First-principles data

Calculations on WCo2B4 (space group Immm) with linear response in r2SCAN yield an electron-phonon coupling constant λ (r2SCAN) of 0.16. With r2SCAN, we obtain for a (010) slab of triclinic ScTe5 (space group P-1, no. 2) a valence band maximum below the vacuum level of 5.20 eV. With r2SCAN, we obtain for ScPt7Ge2 (space group I4/mmm) a ρ_calc of 15.89 g/cm3, an E_compound − E_competing phases of 14 meV atom⁻¹, an energy of cohesion of 5.88 eV/atom and a density of states at the Fermi level of 0.27 per eV per atom. Calculations on rhombohedral MgNiGe2O6 (space group R3, no. 146) with HSE06, on the structure from r2SCAN+U yield an optical dielectric constant of 3.68.